DFT results

Crystal, Space group, System, Theory, Remark, Electron affinity [eV]
monoclinic Ba4SbBr5, "C2/m, #12", "(110) slab, 14.2 Å thick layer", HSE12, -, 1.96
trigonal ordered Hg0.25Zn0.75S0.75Te0.25, "P3m1, #156", "(11-20) slab, 8.0 Å thick layer", HSE06, -, 3.78
monoclinic Cd2P3I, "C2/c, #15", "(010) slab, 4.6 Å thick layer", r2SCAN, -, 3.96
tetragonal Hg3SnS4, "I-42m, #121", "(100) slab, 6.0 Å thick layer", r2SCAN, -, 4.06
tetragonal LiNaTe, "P4/nmm, #129", "(100) slab, 11.2 Å thick layer", rMS-RPBEl, -, 2.17
Cu2HgGeSSe3, Cm, "(010) surface, 8.0 Å film", PBEsol, -, 4.45
rhombohedral H3OBr, "R3m, #160", "sheet, 2-layer stack", HSE06+D3, doubtful, 2.73
tetragonal YNbO4, I41/a, "(001) surface, 10.9 Å film", r²SCAN+D3(BJ), -, 3.40
orthorhombic PtCaAs, "Pmc2_1, #26", "(110) slab, 3.9 Å thick layer", HISS, -, 2.02
AlB2P2As, C2, "(100) surface, 10.3 Å film", PBEsol, -, 4.43
PbPo, Fm-3m, "(001) surface, 6.6 Å film", HSE12s, -, 3.42
monoclinic ordered HfSe1.5Te0.5, "Pm, #6", "sheet, 1 monolayer", mBEEF, -, 5.09